Mg5Rh6Cu(0 0 1) surface in Immm (13.0 Å slab) was studied in HSE12 (remark: doubtful: it includes the strain energy of another functional's geometry), where its surface energy equals 1.82 J/m². Within r2SCAN, alpha-Ti in P63/mmc is found to have a lattice constant a of 2.932 Å and a lattice constant c of 4.649 Å. Measurements on Ti (P63/mmc) find a = 2.95, c = 4.684 Å (α, hP2, 298 K). The (100) surface of LaAu2Ag2 in I4/mmm (4.0 Å film) was studied in r²SCAN+SOC, where its density of states within about 0.2 eV of the Fermi level equals 0.785 states/eV per atom. double perovskite Cs2NaErCl6 was studied in SOGGA (remark: doubtful: the cells may be in different spin or electronic states, so their differences needn't come from the stated change), where its density of states within about 0.4 eV of the Fermi level equals 0.574 states/eV per atom. Within r²SCAN+rVV10, SrMnF6 in R-3m is found to have a formation energy of -3.39 eV per atom. Ruthenium on the molybdenum site in MoP2 in Cmc21 (1 in every 12 substituted) was studied in HSE06, where its substitution energy equals 0.61 eV. Within HSE06, ordered Mg0.5Zn0.5S(11-20) surface in P3m1 (3.9 Å slab) is found to have a surface energy of 0.42 J/m². Within PBEsol, Ni3AgSn2Bi(0 1 0) surface in Cm (8.3 Å slab) is found to have a density of states within about 0.2 eV of the Fermi level of 0.630 states/eV per atom. Within optPBE-vdW, monoclinic CoSb2 in P21/c is found to have a density of states within about 0.4 eV of the Fermi level of 0.287 states/eV per atom. Within r2SCAN, a neutral vacant gallium site (site 1 of 3) in Co6Ga5Ge in Cmmm (36 atoms per supercell, pure elements as reference) (remark: doubtful) is found to have a formation energy of 1.79 eV. Within r2SCAN, VCrIrSi(1 1 0) surface in F-43m (8.2 Å slab) (remark: doubtful) is found to have a work function of 4.75 eV. A neutral vacant sodium site (site 1 of 2) in Na2ScCrSe4 in P2/m (32 atoms per supercell, pure elements as reference) was studied in r²SCAN+rVV10 (remark: doubtful: it includes the strain energy of another functional's geometry), where its formation energy equals 2.77 eV. Within r²SCAN+rVV10, an isolated sheet of ScSbSe2Te in Cm (3-layer slab) is found to have a cleavage energy of 0.32 J/m². Within r²SCAN+rVV10, a neutral Au vacancy in Ta2Co3Au2 in R-3m (28-atom cell, from the pure elements) (remark: doubtful: it includes the strain energy of another functional's geometry) is found to have a formation energy of 0.70 eV. Within r²SCAN+rVV10, a neutral selenium-on-tellurium antisite defect in ordered ScTe0.25Se0.75 in Pmmm (32 atoms per supercell, pure elements as reference) is found to have a formation energy of -1.25 eV. Within HSE06, ordered ScTe0.5Se0.5 in P-6m2 is found to have a density of states within about 0.2 eV of the Fermi level of 0.447 states/eV per atom and a mean Fermi velocity of 3.927 10⁵ m/s. Within PET-OMat-S (machine-learned potential), Co substituting for Cu in Nb2Ni9Cu in P4/mmm (1 in 4) is found to have a substitution energy of 0.54 eV. Within HSEsol, an isolated sheet of Bi2SbGaTe6 (remark: doubtful: the cells may differ in a second way, such as a distortion that only some of them made, so their differences needn't come from the stated change) is found to have a calculated widest gap near the Fermi level of 0.588 eV. CsNa2H2F in Immm was studied in HISS+SOC, where its calculated band gap equals 4.23 eV. Sulfur on the phosphorus site in CuIn3P2Te2 in P-4m2 (1 in every 8 substituted) was studied in r2SCAN, where its lattice constant a equals 4.310 Å, its lattice constant c equals 12.16 Å, its mean distance from the doped site to its 4 nearest neighbours equals 2.658 Å and its change in volume per atom equals 1.024 %. Within HSE06, Ga4AlN2P3(11-20) surface in R3m (3.6 Å slab) is found to have a calculated band gap of 3.24 eV. Magnesium on the indium site in Sc3PtAu2In3 in P31m (1 in every 9 substituted) was studied in PBEsol, where its substitution energy equals 0.38 eV. SrNiAl2 in Cmcm was studied in r2SCAN, where its lattice constant a equals 4.115 Å, its lattice constant b equals 11.34 Å and its lattice constant c equals 7.159 Å. Within r2SCAN, Sr2Au3AgGa4 in C222 is found to have a lattice constant a of 6.307 Å, a lattice constant b of 6.334 Å and a lattice constant c of 10.71 Å. Within PBEsol, a neutral palladium-on-lanthanum antisite defect (next to 12 Si) in La2PdSi3 in P6/mmm (calculated in a cell of 24 atoms) is found to have a density of states within about 0.4 eV of the Fermi level of 0.479 states/eV per atom. ordered Cd0.5Zn0.5O(0 1 0) surface in Pna21 (3.4 Å slab) was studied in LDA, where its electron affinity equals 4.77 eV. LaAgCu in C2/m was studied in PBEsol, where its bulk modulus equals 74 GPa. AgSi2As3 in Cc was studied in PET-OMAD-S (machine-learned potential), where its volume equals 22.0 Å³ per atom. Within r2SCAN, cadmium on the lithium site (site 1 of 2) in Li2TaO3 in Fddd (with 6.25% cadmium) is found to have a lattice constant a of 6.254 Å, a lattice constant b of 8.514 Å, a lattice constant c of 17.57 Å, a mean distance from the doped site to its 6 nearest neighbours of 2.238 Å and a change in volume per atom of 2.212 %. Within r2SCAN, SrCuTaS4 in P21/m is found to have a calculated band gap of 2.26 eV. The neutral hydrogen interstitial in Y8As3PS3 in R-3m (30 atoms per supercell, pure elements as reference) was studied in PET-OMat-S (machine-learned potential), where its formation energy equals -0.53 eV. An isolated sheet of ZrBrCl in R3m (1 ML) was studied in N12-SX, where its calculated band gap equals 1.50 eV.